Simulation summary

RuSi (space group Pm-3m, cubic), point defect O_i, most stable site, O next to 2 Si; r2SCAN meta-GGA (remark: rough, from a coarse k-mesh); relaxation volume: 13.4 Å3
MoSi2 (space group I4/mmm, tetragonal), vacancy-mediated migration of Li, on Si's site, paired with a vacancy of Si, rich limits set by the pure elements or spontaneous vacancies, ignoring other compounds; r2SCAN meta-GGA (remark: this method missed its lab check; may not be converged with the cell's size; diffusion in real samples may be far faster); activation energy of diffusion with equilibrium vacancies, Mo-rich: 2.82 eV; activation energy of diffusion with equilibrium vacancies, Si-rich: 3.52 eV
amorphous indium-zinc oxide (5:1 In:Zn), In atom (with a share of the trapped electrons; neighbours O at 2.12, 2.16 and 2.32 Å; nearest metal In at 2.82 Å; 2.87 Å from the defect) at interstitial H (charge -1; as a hydroxyl; nearest metals In at 2.4 Å, In at 2.6 Å, In at 2.6 Å, In at 2.9 Å and In at 3.0 Å); HSE06 ΔSCF on r²SCAN geometries (remark: not checked against measurements; a learned potential made the glass; it may ionize in a larger cell; metals trap two of the electrons, and in HSE06 such forms are almost never as stable as charge +1; includes a lasting rearrangement of the glass; without the cell's charged background, about 0.2 eV higher per unit of positive charge); ΔE_B(In 3d) with respect to the pristine-film In average: -0.17 eV
Ga2O3 in the amorphous state, Ga atom (bonded to 6 O; 3.31 Å from the defect) at an O vacancy holding one H (charge -1; as H on metal; the missing O was bonded to 3 Ga; nearest metals Ga at 1.1 Å, Ga at 1.6 Å, Ga at 2.5 Å, Ga at 3.1 Å and Ga at 3.4 Å); HSE06 on r²SCAN geometries (remark: such values missed their lab check; a learned potential made the glass; metals trap two of the electrons, and in HSE06 such forms are almost never as stable as charge +1); quadrupole interaction constant C_Q of the ⁷¹Ga nucleus: 8.8 MHz
amorphous gallium-zinc oxide (2:1 Ga:Zn), O atom (bonded to 3 Zn; to 1 Ga and 3 Zn without the defect; 2.31 Å from the defect) at an O vacancy holding one H (charge +1; as H on metal; the missing O was bonded to 2 Ga and 2 Zn; nearest metals Ga at 1.8 Å, Zn at 2.1 Å, Ga at 2.4 Å, Zn at 2.6 Å and Ga at 3.4 Å); r2SCAN meta-GGA (remark: not checked against measurements; a learned potential made the glass; without the cell's charged background, about 0.2 eV higher per unit of positive charge; with the core hole its sign may differ); initial-state ΔBE(O 1s) vs. the O mean in the defect-free film: -0.98 eV; defect-induced initial-state shift in the O 1s binding energy of the same atom: -0.36 eV
polar orthorhombic (Pca2_1) HfO2, Al on 6.25% of cation sites, Sc on 6.25% of cation sites, compensating O vacancies on 3.12% of O sites, stress-free, one quasi-random Hf28Al2Sc2O62 cell, uniform polarization reversal with the polar and spacer layers swapping roles; DFT-LDA (remark: the same calculation in r2SCAN+rVV10 missed its lab check; real films switch at far lower fields); E_c (intrinsic, max. path slope, forward): 9.6 MV/cm; intrinsic coercive field from max. dE/dP along the path, backward switching: 7.0 MV/cm
Si2N2O in the amorphous state, one H2 molecule, at one cell's bottleneck, in a ring of 7 Si, 5 N and 2 O atoms, centred 1.96 Å from the nearest atom of the undisturbed glass, closest contact H to O 1.99 Å; r²SCAN on r²SCAN+rVV10 geometries (remark: not checked against measurements; a learned potential made the glass); permeation barrier (highest point on the lowest-barrier path through the glass, relative to the free gas): 1.29 eV; diffusion activation energy E_D (maximum along the most favourable pathway through the glass, measured from the most stable site): 1.14 eV
gas-phase dissociative ionization e⁻ + NiH(dmap) → Ni(dmap)⁺ + H + 2 e⁻, dmap: 1-dimethylamino-2-propoxo; ωB97M-V//ωB97X-D3(BJ) (remark: not checked against measurements); thermochemical threshold E_th(0 K): 9.26 eV